First-principles data

HSE06 predicts that PbTi₈Si₃N₄ (R3̄m, No. 166) has a volume of 13 Å³ per atom. r2SCAN+rVV10 gives the (100) surface of Cd2SSe (Pmmn) (9.7 Å film) an electronic DOS in a window of about ±0.2 eV centered on the Fermi energy of 0.120 states/eV per atom. optB88-vdW gives WTa₆C₇ (C2/m, No. 12) an electronic DOS in a window of about ±0.4 eV centered on the Fermi energy of 0.348 states/eV per atom. PET-OMAD-S (machine-learned potential) gives Sn₃Ge₂ (R3m, No. 160) a bulk elastic modulus of 46 GPa. r²SCAN predicts that the (010) surface of Sr2ZnAl3 (Cm) (7.0 Å film) has a specific surface energy of 0.9 J m-2. r²SCAN gives the (100) surface plane of Ni₇Fe₅ (C2/m, No. 12) (10.5-Å-thick slab) an electronic DOS in a window of about ±0.2 eV centered on the Fermi energy of 0.650 states/eV per atom, a spin polarization near EF of -62.42 % and a maximum atom-resolved spin moment of 3.251 μB. r²SCAN predicts that Al₂Pd₃Hf (P3̄m1, No. 164) has an a-axis lattice constant of 4.451 Å, a unit-cell edge length c of 10.93 Å, a density of 9.769 g/cm^3, an average nearest-neighbour interatomic distance of 2.651 Å and a minimum distance between any two atoms of 2.554 Å. OFR2 gives V2MoSi (Ama2) an electronic DOS in a window of about ±0.2 eV centered on the Fermi energy of 0.748 states/eV per atom. vdW-DF3-opt1 predicts that the (112̄0) surface plane of GaTi₄GeN₂ (P6̄m2, No. 187) (4.5-Å-thick slab) has a calculated band-gap energy of 0.0 eV. LDA (VWN) predicts that Ga₃PtNb₂ (P6₃/mmc, No. 194) has an electronic DOS in a window of about ±0.4 eV centered on the Fermi energy of 0.386 states/eV per atom. r²SCAN gives Ge substituting for Ga (12-fold site) in HfIrGa5 (P4/mmm) (20% Ge) an a-axis lattice constant of 4.275 Å, a unit-cell edge length c of 6.536 Å, an avg. dopant–NN distance (12 neighbors) of 2.922 Å and a per-atom volume change ΔV/V0 of 1.283 %. LDA+U gives Os₂GdSi₂ (I4/mmm, No. 139) an electronic DOS in a window of about ±0.4 eV centered on the Fermi energy of 0.559 states/eV per atom, a spin polarization near EF of -3.28 % and a maximum atom-resolved spin moment of 6.915 μB. PBEsol predicts that a (001) film of CsAgCl2 (about 11 Å thick, with Na for the outermost Ag) has an electron affinity χ of 2.2 eV. PBEsol gives MgCa₄S₅ (Immm, No. 71) (remark: doubtful) a CBM effective mass of 0.41 m_0. MACE-MPA-0 (machine-learned potential) predicts that Au₄Ni₄PdAgSr₂ (C2, No. 5) has a speed of sound (shear waves, polycrystal) of 1.801 km s⁻¹ and a Debye temperature from elastic wave velocities of 225.9 K. r²SCAN predicts that Pb substituting for Si (4-fold site) in La2Cu4ZnSi3 (C222) (1 in 9) has an electronic DOS in a window of about ±0.4 eV centered on the Fermi energy of 0.400 states/eV per atom.